Computed values

the gas-phase dissociative ionization e⁻ + BOCl → BCl⁺ + O + 2 e⁻ was studied in CCSD(T)//ωB97X-D3(BJ) (remark: not checked against measurements), where its minimum energy thermochemically required for the reaction at 0 K equals 18.06 eV.